{"compound": "PdPtAu", "space_group": "P-3m1", "method": "r2SCAN meta-GGA", "volume [Å³/atom]": 15.9}
{"compound": "Mg2Be6Te3Se5", "space_group": "Pm", "method": "derived from a search for surface states (r2SCAN+rVV10)", "remark": "may differ on a face or cut of like energy", "share of the crystal's semilocal gap that the face keeps [%]": 96}
{"compound": "Ag3Al5S9", "space_group": "P2_1", "method": "a learned potential, harmonic, on a structure that the potential relaxed and DFT didn't", "lowest optical phonon at Γ (negative if imaginary) by a learned potential [cm⁻¹]": 34, "highest phonon at Γ without the LO shift by a learned potential [cm⁻¹]": 554, "lowest phonon among the waves that double the cell (negative if imaginary) by a learned potential [cm⁻¹]": 29, "most imaginary phonon (negative, or 0 if there is none) by a learned potential [cm⁻¹]": 0, "top of the phonon spectrum by a learned potential [cm⁻¹]": 577, "mean phonon frequency by a learned potential [cm⁻¹]": 250}
{"compound": "Y8HfN11", "space_group": "P4mm", "method": "r2SCAN meta-GGA", "formation energy [eV/atom]": -1.72}
{"compound": "MoSeS", "space_group": "P3m1", "system": "(01-13) surface plane", "method": "r2SCAN+rVV10", "remark": "may be polar", "surface energy [J/m2]": 1.16}
{"compound": "Na2SiTeSe2", "space_group": "Cmc2_1", "method": "r2SCAN+rVV10", "formation energy [eV/atom]": -0.82}
{"compound": "GaAl3O6", "space_group": "R3", "method": "TASK", "calculated excess of the least direct gap over the band gap in TASK [eV]": 0.06}
{"compound": "Rb4Fe16GeAsTe14", "space_group": "Cm", "method": "r2SCAN meta-GGA", "remark": "the magnetic order is undecided", "largest atomic moment [μB]": 3.20, "magnetisation [T]": 0.01, "size of the spin polarisation at Fermi level [%]": 26, "lead of parallel spins over the best other order [meV per magnetic atom]": -123}